According to PET-MAD corrected by r2SCAN, by classical dynamics at 300 K, orthorhombic Zr₃N [Pnma] (temperature: 1200) has a linear thermal expansivity at 300 K by molecular dynamics using an interatomic potential corrected by density functional theory of 6.8 10⁻⁶/K.